the reaction Si3H8* → SiH3SiHSiH3* + H* on Si-terminated MnP-type RhSi(011) (axes b < a < c) precovered with 4.4 CH2CHCH2 per nm², 1.58 nm² cell
functional: rev-vdW-DF2
remark: not checked against measurements; the layer rearranges into a higher form than its reference, and a lower one may exist; a pose with a barely broken bond is lower; an adsorbed state may be short-lived
reaction energy (each species adsorbed separately): -0.43 eV